Compound	Symmetry	Theory	Magnetocrystalline anisotropy field from self-consistent r2SCAN calculations [T]	Dimensionless magnetic hardness calculated self-consistently with r²SCAN	Upper bound on (BH)_max from self-consistent r2SCAN [kJ/m³]	μ_0M (r2SCAN) [T]
low-temperature phase MnBi	P6₃/mmc, #194	r2SCAN	2.9	1.24	180	0.95
Y₄Co₁₈NiOs	Imm2, #44	r2SCAN	4.3	1.42	224	1.06
FePdPt	Cmmm, #65	r2SCAN	7.2	1.82	236	1.09
Fe₂₄BP₁₁	P-62m, #189	r2SCAN	2.2	0.96	282	1.19